Simulation summary

amorphous phase of WO3, reaction W-O + H2O → W-OH + H-O of one molecule with one W-O bond, representative scissile bond of 1.94 Å, attacked W center 6-fold coordinated by O, departing O 2-fold by W with a bond angle of 121°; r2SCAN+rVV10 (remark: a learned potential made the glass; its cells are open ones, with large voids; the highest of 2 saddles; rough, as the saddle's unstable mode wasn't resolved; a higher saddle may lie on the way); zero-point correction to the transition-state energy (relative to the free gas and the empty glass) 0.10 eV
amorphous InGaZnO_x (In/Ga/Zn molar ratio 3/2/1), In atom (bonded to 5 O at 2.05 to 2.20 Å), quenched, defect-free, sample ID 5; HSE06 on r2SCAN geometries (remark: such values missed their lab check, which had only other elements; a learned potential made the glass); quadrupole coupling C_Q of ¹¹⁵In 303 MHz
bare Ag(111), ordered monolayer of the alkyne C6H10 (R-C≡CH → RCC* + ½ H2, R = butyl), 3.97 molecules per nm², 2 per cell; optB88-vdW on rev-vdW-DF2 geometries (remark: not checked against measurements); reaction energy per molecule (from the uncoated surface and the gas, negative if favourable) -0.48 eV
In dangling bond (backed by two As and two O) with added H near the interface of Al2O3 on In-terminated InAs(001), 1.0 Å into the InAs from interface 1, its upper cation-terminated (001) face against Al2O3; HISS (remark: one site in one model; a lower structure may be missing; a form with H as a separate proton is probably lower; not checked against measurements); binding energy (positive if bound) relative to a free H atom (Fermi level at the VBM of InAs) 0.30 eV; binding energy (positive if bound) relative to a free H atom (Fermi level at mid-gap of InAs) 0.58 eV
m-ZrO2, Rh at the Zr position, charge +1, spin 1, about C1 symmetry, nucleus: O with 4 Zr at 2.14 to 2.29 Å, 3.71 Å from the atom with the most spin; r2SCAN on HSE06 geometries (remark: in a test radical the isotropic part was over 25% off the all-electron value); isotropic ¹⁷O hyperfine coupling a -2.53 MHz; axial ¹⁷O hyperfine coupling b (A∥ = a + 2b) -1.26 MHz
gaseous V(vinyl)4, name: tetravinylvanadium; binary-encounter-Bethe (BEB) theory on G0W0 levels//ωB97X-D3(BJ) (remark: not checked against measurements); electron-impact ionization rate coefficient (Maxwellian electrons, kT = 2 eV) 9.7e-16 m³/s; electron-impact ionization rate coefficient (Maxwellian electrons, kT = 3 eV) 7.1e-15 m³/s; electron-impact ionization rate coefficient (Maxwellian electrons, kT = 5 eV) 4.1e-14 m³/s; electron-impact ionization rate coefficient (Maxwellian electrons, kT = 10 eV) 2e-13 m³/s
GaAs, H-S pair (H_i–S_As), charge +1, spin 1/2, about C3v symmetry, nucleus: Ga with 1 H at 1.76 Å and 3 As at 2.42 Å, 3.36 Å from the atom with the most spin; r2SCAN on HSE06 geometries (remark: this charge is never the stable one; the isotropic part lacks core polarization; in a test radical the isotropic part was over 25% off the all-electron value); isotropic ⁶⁹Ga hyperfine coupling a 417 MHz; axial ⁶⁹Ga hyperfine coupling b (A∥ = a + 2b) 88.1 MHz
bimolecular gas-phase exchange ReF6 + Al(CH3)2Cl → ReClF5 + Al(CH3)2F; transition-state theory with Eckart tunneling on PW6B95-D3(BJ)//ωB97X-D3(BJ) (remark: not checked against measurements; overstated, as the saddle lies below the reactants; strong spin-orbit coupling is left out); log10 of the rate constant in cm³ molecule⁻¹ s⁻¹ (100 °C, high-pressure limit) -15.5; log10 of the rate constant in cm³ molecule⁻¹ s⁻¹ (200 °C, high-pressure limit) -15.4; log10 of the rate constant in cm³ molecule⁻¹ s⁻¹ (300 °C, high-pressure limit) -15.4; log10 of the rate constant in cm³ molecule⁻¹ s⁻¹ (400 °C, high-pressure limit) -15.4
amorphous Ga-Zn-O with Ga:Zn = 5:1, O atom (neighbours Ga at 1.81 Å (which has 4 O), Ga at 1.89 Å (5 O), Ga at 2.03 Å (5 O); 2.26 Å from the defect) at an O vacancy (charge +2; the missing O was bonded to 3 Ga; nearest metals Ga at 2.2 Å, Ga at 2.5 Å, Ga at 2.6 Å, Ga at 3.1 Å and Zn at 3.1 Å), 1 eV line broadening, absolute energy scale set by the measured peak of ZnO; r2SCAN with half a core hole (remark: such values missed their lab check; a learned potential made the glass); onset of the O K-edge absorption (where the cross-section reaches 0.25 Mb) 532.43 eV; centroid of the O K-edge absorption (over 528 to 548 eV) 539.57 eV; peak energy of the O K-edge absorption (1st of 3 peaks) 534.7 eV; peak energy of the O K-edge absorption (2nd of 3 peaks) 541.3 eV; peak energy of the O K-edge absorption (3rd of 3 peaks) 545.7 eV
hydroxylated monoclinic HfO2(001) surface (7.6 bridging OH/nm²), N atom (in C11H24HfN3; bonded to H, 2 C and Hf; donating an H bond to O) of reacted HfCp(NMe2)3 (turned into C11H24HfN3 (with H from the slab, on Hf and O)), 0.95 nm⁻² coverage; PBEsol ΔSCF on r2SCAN+rVV10 geometries (remark: not checked against measurements; other products may be lower); core-level N 1s binding-energy shift (relative to N bonded to 2 C and Hf in gaseous HfCp(NMe2)3, a mean over 3 such atoms) 1.88 eV
InAlP2:Se (space group P-4m2) with Se substituting 3.12% of P, [Se_P] = 6.8×10²⁰ cm⁻³, chemically ordered alloy, periodic neutral impurities, r2SCAN lattice of the undoped host, spin-orbit coupling neglected; LAK on r2SCAN geometries (remark: the same calculation in HSE06 missed its lab check); optical effective mass along c (undoped host with as many electrons in rigid bands) 0.363 m_e; optical effective mass perpendicular to c (undoped host with as many electrons in rigid bands) 0.534 m_e
reaction of HCl with AlCl2(H2O)–SbH2 (model compound for AlSb) that cleaves the Al–Sb linkage in aqueous solution, 1 M pre-complexed etchant, +3 explicit H2O, direct reaction, no adduct formed; ωB97M-V/SMD//B3LYP-D4 (remark: this method missed its lab check; includes the metal's uptake of water; the metal may hold too few waters); Gibbs energy of the reactant complex relative to the separated reactants (25 °C) 5.6 kJ/mol; Gibbs energy of the first transition state relative to the separated reactants (H transfer, 25 °C) 40.3 kJ/mol; Gibbs energy of the intermediate relative to the separated reactants (with the bond whole and no new group other than water on the metal, 25 °C) -71.1 kJ/mol; Gibbs energy of the second transition state relative to the separated reactants (Al-Cl forms and Al-Sb breaks, 25 °C) -8.2 kJ/mol; Gibbs energy of the product complex relative to the separated reactants (25 °C) -89.1 kJ/mol